Calculated properties

Formula  Space group  Theory  Remark  Maximum zone-center phonon frequency (no LO-TO splitting) [1/cm]
rhombohedral sodium tantalum selenide NaTaSe3  R3c  LDA  without LO-TO splitting  287
orthorhombic rubidium potassium aluminum hydride RbKAl2H8  Cmmm  rVV10  without LO-TO splitting  1788